{"compound": "O vacancy with 2 added F atoms near the amorphous HfO2/amorphous In3GaZn2O8 interface", "system": "d_int = 0.5 Å (in a-In3GaZn2O8, from interface #1)", "method": "DFT-HSE06", "remark": "one site in one model; a lower structure may be missing; not checked against measurements", "binding energy, positive = bound, referenced to 2 separate F interstitial atoms 5.4 Å into the amorphous In3GaZn2O8, at EF = EV(a-In3GaZn2O8) [eV]": -0.62, "dissociation energy into 2 separate interstitial F atoms 5.4 Å into amorphous In3GaZn2O8 (positive if bound), Fermi level at midgap in amorphous In3GaZn2O8 [eV]": 3.91}